Calculated properties

## amorphous SiO₂ surface with an OH density of 4.1 nm⁻², reaction O-H* + MoO2Cl2 → O-MoO2Cl* + HCl at a full inhibitor layer of butyltrihydroxysilane (bound by Si(nBu)(OH)3 + H* → SiC4H11O2* + H2O; 2.8 per nm²), less one molecule per cell,, 1.45 nm² cell, gas at 10 Pa
transition-state theory on r2SCAN+rVV10 results
remark: not checked against measurements; one patch of a glass that a learned potential made; the slab has a lower form; with estimated vibrations
log10 of the net rate per site in s⁻¹, ignoring competing reactions (250 °C): 4.1
log10 of the net rate per site in s⁻¹, ignoring competing reactions (400 °C): 3.2
log10 of the net rate per site in s⁻¹, ignoring competing reactions (550 °C): 2.4